Simulation summary

orthorhombic ZnGa2GeAsP3 (space group Cmc2_1, orthorhombic) was studied in DFT-r2SCAN, where its ΔEf equals -0.38 eV atom⁻¹.